[PET-OMat-S (machine-learned potential)] Ir8Ni3 (space group C2/m), -0.75% uniaxial strain along [001]: volume = 13.6 Å³/atom
[HSE06] GaAl5P5As (space group P3m1): volume = 20.8 Å³/atom
[r2SCAN] C3Ge3Si4 (space group Cm, no. 8), at 8 GPa (remark: doubtful: the cell's symmetry or starting geometry may have kept it from a lower structure): volume = 13.3 Å³/atom
[PBEsol] In3Ru (space group P42/mnm, no. 136), +1% uniaxial strain along [100]: volume = 22.1 Å³/atom
[PET-MAD-S 1.6 (machine-learned potential)] CuP2Si (space group I-42d, no. 122): volume = 17.7 Å³/atom
[HSE06] antifluorite magnesium germanide (space group Fm-3m, no. 225), +1% biaxial strain in the (111) plane: volume = 22.0 Å³/atom
[PET-OMAD-S (machine-learned potential)] Cu2LaSn12Sr (space group I4/mmm, no. 139): volume = 26.9 Å³/atom
[PBEsol] F6SrV (space group R-3m, no. 166), spins ferromagnetic: volume = 12.6 Å³/atom